CoCl adsorbed on Co-precovered (5.4 nm⁻²) Si-terminated CoSi₂(111), slab area 1.12 × 10⁻¹⁴ cm² per cell | rev-vdW-DF2 (remark: this method missed its lab check on clean surfaces) | reaction energy of formation from solid cobalt, gaseous HCl and gaseous H₂ -1.15 eV | coverage-induced change in adsorption energy from the clean surface (positive if weaker) 0.02 eV
atomic H adsorbed on Al/Sc-terminated Al3Sc(111) precovered with 2.5 acac per nm², 2.03 nm² cell, acac: acetylacetonate | optB88-vdW//rev-vdW-DF2 (remark: the same calculation in rev-vdW-DF2 missed its lab check on clean surfaces) | formation energy referenced to gas-phase H₂ -0.31 eV
N_O near the a-HfO₂/a-InGaZn₄O₇ interface, 5.5 Å into the amorphous HfO2 from interface 2, at a site bonded to 4 Hf, Fermi level at the VBM of amorphous InGaZn4O7, against N2 molecules and O2 molecules | HISS (remark: one site in one model; includes a wider rearrangement of the stack; not converged with the cell's size; not checked against measurements) | E^f (q = +5) -9.09 eV | E^f (q = +4) -6.39 eV | E^f (q = +3) -3.30 eV | E^f (q = +2) -0.40 eV | E^f (q = +1) 2.62 eV
BH2 adsorbed on Mo(321) precovered with 7.2 Cl per nm², 1.11 nm² cell | RPBE//rev-vdW-DF2 (remark: the same calculation in rev-vdW-DF2 missed its lab check on clean surfaces; the layer rearranges into a higher form than its reference, and a lower one may exist) | formation energy (reference species: BH₃(g), H₂(g)) -1.54 eV | coverage-induced change in adsorption energy from the clean surface (positive if weaker) 0.77 eV
atomic N adsorbed on Al/Co-terminated CoAl(110) precovered with 14.3 Al per nm², 0.91 nm² cell | r²SCAN+rVV10//rev-vdW-DF2 (remark: the same calculation in rev-vdW-DF2 missed its lab check on clean surfaces; the surface itself rearranges; the slab's lower magnetic state isn't used) | formation energy (reference species: NH₃(g), H₂(g)) -0.79 eV | coverage-induced change in adsorption energy from the clean surface (positive if weaker) -0.81 eV
an O vacancy near the interface of orthorhombic HfO2(100) on amorphous Al2O3, 3.9 Å into the amorphous Al2O3 from interface 2, at a site bonded to 3 Al, Fermi level at the VBM of orthorhombic HfO2, against O2 molecules | HSE06 hybrid DFT (remark: one site in one model; a nearby site is lower; a lower state of another sort isn't counted; includes a wider rearrangement of the stack; not converged with the cell's size; a lower structure may be missing; not checked against measurements) | E^f (q = +2) -1.81 eV
SiCl₂F adsorbed on Ti₅Si₃(0001) exposing both Si and Ti atoms | RPBE//rev-vdW-DF2 (remark: the same calculation in rev-vdW-DF2 missed its lab check; the program warned about an electronic state) | formation energy referenced to gas-phase HF, SiH₄, HCl and H₂ -3.87 eV
MeCp-precovered Rh(111) (1.9 ligands/nm²) with adsorbed CH₃CHOH, slab area 1.57 × 10⁻¹⁴ cm² per cell | RPBE//rev-vdW-DF2 (remark: the same calculation in rev-vdW-DF2 missed its lab check on clean surfaces) | E_f [CH₄(g)/H₂O(g)/H₂(g) reference] 2.76 eV
H_i in a-In-Sn-O (In:Sn = 1:1), averaged over sites, Fermi level at EC, chemical potential from ½H₂ | HISS (remark: a learned potential made the glass; not checked against measurements; some of its traps are shallow in r2SCAN, and may ionise in a larger cell) | defect formation energy E^f[X^q] for q = -1 0.29 eV
O vacancy near the interface of HfO2/SiO2 on Si(001) (model 2), 0.1 Å into the amorphous SiO2 from interface 3, the second interface of SiO2 with HfO2, at a site bonded to 1 Hf + 1 Si, Fermi level at the VBM of Si, against O2 molecules | r2SCAN meta-GGA (remark: one site in one model; not checked against measurements) | E^f (q = 0) 5.91 eV
Cu(CH3C(O)CHC(CH2)O)(acac) adsorbed on Al/Cu-terminated η2-CuAl(001) (axes b < c < a), acac: acetylacetonate | rev-vdW-DF2 (remark: this method missed its lab check) | reaction energy to form it from solid copper and gaseous CH₄, H₂O and H₂ 6.91 eV
cyclo[CH₂CH₂CH₂CH₂CH]* on Al/Cu-terminated θ CuAl₂ (101) | RPBE//rev-vdW-DF2 (remark: the same calculation in rev-vdW-DF2 missed its lab check) | formation energy (reference species: CH₄(g), H₂(g)) 4.96 eV
CCHCHCHCCHCHC on Pt(111) | rev-vdW-DF2 (remark: this method missed its lab check) | formation energy (reference species: CH₄(g), H₂(g)) 8.39 eV
interstitial hydrogen near the SiO₂/Ge(001) heterointerface, 2.4 Å into the amorphous SiO2 from interface 2, bonded to 1 O at charge +1, bonded to 1 H at charge -1, Fermi level at the VBM of Ge, against H2 molecules | HSE06 hybrid DFT (remark: one site in one model; its depth differs with its charge; not checked against measurements) | E^f (q = +1) -0.13 eV
near-interfacial N_i defect in an a-HfO₂/a-In₃GaZn₂O₈ stack, 0.6 Å into the amorphous In3GaZn2O8 from interface 2, bonded to 2 O at charge +3, bonded to 2 Hf + 1 In + 1 O at charge -1, Fermi level at the VBM of amorphous In3GaZn2O8, against N2 molecules | r2SCAN meta-GGA (remark: one site in one model; includes a wider rearrangement of the stack; not checked against measurements) | E^f (q = 0) 3.40 eV | E^f (q = -1) 5.07 eV
SiCl adsorbed on the O-precovered (10.2 nm⁻²), Co/Si-terminated CoSi(100) surface, slab area 1.17 × 10⁻¹⁴ cm² per cell | r²SCAN+rVV10//rev-vdW-DF2 (remark: the same calculation in rev-vdW-DF2 missed its lab check on clean surfaces; the surface itself rearranges; the energy of spin polarization is rev-vdW-DF2's; the layer rearranges into a lower form than its reference; an adsorbed state may be short-lived; may include a further rebuilding of the surface; the slab's lower magnetic state isn't used) | E_f [SiH₄(g)/HCl(g)/H₂(g) reference] -1.61 eV
Si vacancy near the nitrided SiO₂/4H-SiC interfaces on both polar faces, 0.6 Å into the 4H-SiC from interface 1, the Si face, (0001), of 4H-SiC against nitrided SiO2, at a site bonded to 3 C + 1 N, Fermi level at the VBM of 4H-SiC, against Si | r2SCAN meta-GGA (remark: one site in one model; the defect moves or rebonds away from this site; not checked against measurements) | E^f (q = +2) 5.26 eV | E^f (q = +1) 6.16 eV | E^f (q = 0) 7.61 eV
Hf(cyclo[CCHCHCHCH])CpCl2 adsorbed on Hf/N-terminated HfN(100) | rev-vdW-DF2 (remark: this method missed its lab check) | reaction energy to form it from solid hafnium and gaseous CH₄, HCl and H₂ 3.62 eV
Ni(tmeda) adsorbed on Si-terminated NiSi2(111) precovered with 15.6 Ni per nm², 1.15 nm² cell, tmeda: tetramethylethylenediamine | r²SCAN+rVV10//rev-vdW-DF2 (remark: the same calculation in rev-vdW-DF2 missed its lab check on clean surfaces) | reaction energy to form it from solid nickel and gaseous CH₄, NH₃ and H₂ 4.68 eV | coverage-induced change in adsorption energy from the clean surface (positive if weaker) 0.30 eV
SiHCl₂ on I-covered, Si-terminated TiSi₂(111) (C54 phase, I coverage 5.9 nm⁻²), slab area 1.36 × 10⁻¹⁴ cm² per cell | r²SCAN+rVV10//rev-vdW-DF2 (remark: the same calculation in rev-vdW-DF2 missed its lab check on clean surfaces; the surface itself rearranges; an adsorbed state may be short-lived; the layer has a lower arrangement that the search missed) | E_f [HCl(g)/SiH₄(g)/H₂(g) reference] -1.58 eV | coverage-induced change in adsorption energy from the clean surface (positive if weaker) 0.72 eV
interstitial O near the interface of amorphous Al2O3 on bixbyite In2O3(001), 2.7 Å into the amorphous Al2O3 from interface 2, bonded to 1 Al + 1 In + 1 O at charge +2, bonded to 2 Al + 2 In at charge -2, Fermi level at the VBM of bixbyite In2O3, against O2 molecules | HSE06 hybrid DFT (remark: one site in one model; not checked against measurements) | E^f (q = 0) 0.83 eV
interstitial H near the interface of Al2O3 on cation-terminated In0.5Ga0.5As(001), 0.1 Å into the amorphous Al2O3 from interface 1, the upper cation-terminated (001) face of In0.5Ga0.5As against Al2O3, bonded to 1 O at charge +1, bonded to 1 O at charge -1, Fermi level at the VBM of In0.5Ga0.5As, against H2 molecules | r2SCAN meta-GGA (remark: one site in one model; the H stays a proton, with its electrons on the stack's own atoms; not checked against measurements) | E^f (q = 0) 0.61 eV | E^f (q = -1) 1.24 eV
interstitial O in amorphous In2O3, at a site where it rests at charge 0 as a peroxide ion, with O bonded to In at 2.20 Å, In at 2.49 Å, In at 2.58 Å, In at 2.65 Å, and O bonded to In at 2.21 Å, In at 2.27 Å, In at 2.31 Å, Fermi level at the conduction band minimum, against ½O2 | HSE06 (relaxed in HSE06) (remark: a learned potential made the glass; not checked against measurements, and a related check on crystals missed; one site in one model; a lower form of another sort isn't counted) | defect formation energy E^f[X^q] for q = -1 0.93 eV
SiHI₂ on Ni/Si-terminated NiSi(111) with 1.9 Me-amd nm⁻² preadsorbed, 1.54 nm² cell, Me-amd: N,N'-dimethylacetamidinate | r²SCAN+rVV10//rev-vdW-DF2 (remark: the same calculation in rev-vdW-DF2 missed its lab check on clean surfaces; the layer rearranges into a higher form than its reference, and a lower one may exist; the search may have missed a lower arrangement of the layer) | E_f [HI(g)/SiH₄(g)/H₂(g) reference] -2.74 eV
MeCp-precovered Ir(111) (1.9 ligands/nm²) with adsorbed CHOH, slab area 1.61 × 10⁻¹⁴ cm² per cell | optB88-vdW//rev-vdW-DF2 (remark: the same calculation in rev-vdW-DF2 missed its lab check on clean surfaces) | E_f [CH₄(g)/H₂O(g)/H₂(g) reference] 1.04 eV
O_i in a-In-Zn-O (In:Zn = 5:1), at a site where it rests at charge 0 as a peroxide ion, with O bonded to Zn at 2.02 Å, Zn at 2.04 Å, In at 2.26 Å, and O bonded to In at 2.14 Å, In at 2.15 Å, Fermi level at the conduction band minimum, against ½O2 | r2SCAN meta-GGA (remark: a learned potential made the glass; not checked against measurements, and a related check on crystals missed; one site in one model; in a larger cell the conduction band may take its electrons; includes a lasting rearrangement of the glass) | defect formation energy E^f[X^q] for q = -2 0.20 eV
cyclo-CH₂CHCHCHCHCH/RuAl(110) (Al/Ru termination) | r²SCAN+rVV10//rev-vdW-DF2 (remark: the same calculation in rev-vdW-DF2 missed its lab check; the slab's lower magnetic state isn't used) | formation energy (reference species: CH₄(g), H₂(g)) 5.22 eV
atomic H adsorbed on Ni-terminated δ-Ni₂Si(100) (axes b < a < c) precovered with 15.3 Si per nm², slab area 1.05 × 10⁻¹⁴ cm² per cell | RPBE//rev-vdW-DF2 (remark: the same calculation in rev-vdW-DF2 missed its lab check on clean surfaces) | formation energy referenced to gas-phase H₂ -0.31 eV | coverage-induced change in adsorption energy from the clean surface (positive if weaker) -0.13 eV
N_O near the a-SiO₂/a-InGaZnO₄ interface, 1.3 Å into the amorphous InGaZnO4 from interface 1, at a site bonded to 1 Ga + 2 In, Fermi level at the VBM of amorphous InGaZnO4, against N2 molecules and O2 molecules | HSE06 hybrid DFT (remark: one site in one model; includes a wider rearrangement of the stack; not converged with the cell's size; not checked against measurements) | E^f (q = +3) -0.48 eV | E^f (q = +2) 1.35 eV
near-interfacial N_i defect in an a-Al₂O₃/a-InGaZn₄O₇ stack, 1.7 Å into the amorphous InGaZn4O7 from interface 1, bonded to 1 Al + 2 O at charge +3, bonded to 1 O + 3 Zn at charge -1, Fermi level at the VBM of amorphous InGaZn4O7, against N2 molecules | HSE06 hybrid DFT (remark: one site in one model; not converged with the cell's size; its depth differs with its charge; not checked against measurements) | E^f (q = +3) -2.28 eV | E^f (q = +2) -1.04 eV
missing O atom near the interface of amorphous HfO₂ with amorphous In₂O₃, distance to interface 1 = 0.6 Å, in a-In₂O₃, neighbors 1 × Hf, 2 × In, EF − E_VBM(a-In₂O₃) = 0, μ from the O₂ molecule | HSE06 hybrid DFT (remark: one site in one model; not checked against measurements) | E^f (q = +1) 1.02 eV | E^f (q = 0) 2.92 eV
O-site F dopant in amorphous InGaZnO (In/Ga/Zn = 1/3/2), at an O site with original Ga–O bond lengths of 1.87, 1.87 and 1.88 Å, EF at the CBM, referenced to ½F₂ and ½O₂ | r2SCAN meta-GGA (remark: a learned potential made the glass; not checked against measurements; one site in one model) | defect formation energy E^f[X^q] for q = +1 -0.08 eV